Calculated properties

| Compound | Symmetry | Method | Result |
|---|---|---|---|
| I₆K₂PuRb | R3 | r2SCAN+rVV10 | minimum plutonium–iodine bond distance d_min 3.11 Å; minimum potassium–iodine bond distance d_min 3.43 Å; minimum rubidium–iodine bond distance d_min 3.52 Å |
| Ag₅Al₇ | Pmm2 | r²SCAN | minimum silver–aluminum bond distance d_min 2.76 Å; shortest Al–Al bond length 2.83 Å |
| Al₁₆Co₃Zr₄ | P4/mmm | r²SCAN | minimum cobalt–aluminum bond distance d_min 2.28 Å; shortest Al–Al bond length 2.57 Å; minimum zirconium–aluminum bond distance d_min 2.91 Å |
| BiFeO₆Pa | Cmm2 | r2SCAN+U | minimum iron–oxygen bond distance d_min 1.96 Å; minimum bismuth–oxygen bond distance d_min 2.11 Å; minimum protactinium–oxygen bond distance d_min 2.12 Å |
| ScZr2GaC | P4/mmm | r²SCAN | minimum scandium–carbon bond distance d_min 2.21 Å; minimum zirconium–carbon bond distance d_min 2.25 Å; minimum zirconium–gallium bond distance d_min 3.16 Å |
| BNb₂ | I4/mcm | r²SCAN | shortest B–B bond length 2.45 Å; minimum niobium–boron bond distance d_min 2.48 Å |
| NaP₃Th₂ | Immm | r2SCAN+rVV10 | minimum thorium–phosphorus bond distance d_min 2.87 Å; minimum sodium–phosphorus bond distance d_min 2.88 Å |
| Er₂S₆SbTl₃ | C2/m | r2SCAN+rVV10 | minimum erbium–sulfur bond distance d_min 2.72 Å; minimum antimony–sulfur bond distance d_min 2.75 Å; minimum thallium–sulfur bond distance d_min 3.18 Å |